Simulation summary

rev-vdW-DF2 run on Ta(CH3O)3(NH2)* → Ta(CH3OH)(CH3O)2(NH)* on the N-terminated ε-TaN(10-11) surface finished: r(N···H) of the scissile bond in the transition structure = 1.38 Å, O–H distance in the transition state, forming bond = 1.16 Å, magnitude of the imaginary frequency at the transition state in the rigid-slab approximation = 1003 cm^-1, transition-state net Bader charge of the adsorbate = -0.11 e, ZPE difference between transition state and initial state = -0.15 eV
HSE06//r2SCAN+rVV10 run on initially bare Ge(100), with buckled dimers (p(2×2)), after adsorbing 1.6 Br per nm², reaction 1/2 Br2(g) → Br(surface), 1.28 nm² cell (remark: r2SCAN+rVV10 missed its lab check on metals) finished: cumulative average reaction energy up to this coverage, starting from zero = -1.84 eV